| Formula | Space group | Case | Method | Remark | Energy of defect formation with the Fermi level at the gap centre [eV] | Most stable charge state with the Fermi level at midgap [e] |
|---|---|---|---|---|---|---|
| Si2ON2 | Cmc21 | Mg on Si's site, with the pure elements as reservoirs | rev-vdW-DF2 with HSE06 band edges | an unsure finite-size correction; not checked against measurements | 2.15 | -2 |